First-principles data

* monoclinic KZnAsTe3 (space group P21/m): r2SCAN+rVV10 NN Zn–Te separation 2.64 Å, NN As–Te separation 2.65 Å, NN K–Te separation 3.56 Å